DFT results

| crystal | system | method | bond length Br-Ti [Å] | bond length Br-Ir (to the surface) [Å] | height above the adsorbate-free surface's top heavy atom [Å] |
|---|---|---|---|---|---|
| clean Ir(111) | Br atom (bonded to Ti, and to Ir of the surface; one of 3 alike) of intact adsorbed TiBr4, surface concentration Γ = 0.98 nm⁻² | r²SCAN+rVV10 | 2.60 | 2.53 | 2.6 |